Calculated properties

When monoclinic Tl2UBr2Cl4 (C2/m) is calculated with r²SCAN+U, the magnetisation is 0.078 T.
When cubic ThOs4P12 (Im-3) is calculated with r²SCAN, the energy above hull is 0.0 meV/atom, the cohesive energy is 5.38 eV/atom, the density is 8.52 g/cm³ and the formation energy with spin-orbit coupling is -0.720 eV/atom.
When orthorhombic Bi4Cu4S9 (Pnma) is calculated with r²SCAN, the band centre from the valence band top (filled shells, S 3p) is -3.58 eV.
When monoclinic Sc6BiP2S3 (C2/m) is calculated with r²SCAN, the mean Bader charge (Sc) is 1.65 e, the mean Bader charge (Bi) is -1.42 e, the mean Bader charge (P) is -1.91 e and the mean Bader charge (S) is -1.55 e.